Calculated properties

Calculations on the (131) surface of Ac3AlO6 [Cmc21] with r2SCAN (remark: may be polar) yield a surface energy σ of 1.09 J/m². With r2SCAN+rVV10, we obtain for the (114) face of tetragonal HfTe [I41md] a surface energy σ of 1.36 J/m². With r2SCAN, we obtain for the (221) surface of Si15C17 [P-42m] (remark: may be polar) a surface energy σ of 3.54 J/m². Calculations on the (110) face of cubic BaPbAlSbO6 [F-43m] with r2SCAN (remark: may be polar) yield a surface energy σ of 2.14 J/m².